* m-HfO2, Rh_Hf defect, total spin moment of 0 μB in the -3 charge state and 1 μB in the -4 charge state, with a metastable structure in the -3 charge state: DFT-HSE06 (remark: a lower electronic state was found; one charge is never the lowest (negative U); the host also self-traps holes; such energies were too low in their lab check) photon energy of vertical emission on hole capture at charge -4, if radiative 3.38 eV